Compound & System & Method & Remark & Intrinsic activation energy of the surface step, from the adsorbed reactant [eV] \\
\hline
CH$_2$C(C)CH$_2$(a) → CH$_2$C(C)CH(a) + H(a) on the Al-terminated (100) face of RuAl & - & r2SCAN+rVV10//rev-vdW-DF2 & the same calculation in rev-vdW-DF2 missed its lab check & 1.94 \\
reaction Al(acac)(CH3)* → Al(acac)* + CH3* on Rh(211) & acac: acetylacetonate & rev-vdW-DF2 & this method missed its lab check & 0.09 \\